r2SCAN predicts that monoclinic BiIn₃Te (010) in P2₁/m, #11 (4.7 Å thin film) (remark: doubtful: it includes the strain energy of another functional's geometry) has a surface energy of 0.2 J/m².

LDA predicts that a 2D slab of rhombohedral H₃OBr in R3m, #160 (number of layers: 1) (remark: doubtful) has an electron affinity of 2.7 eV.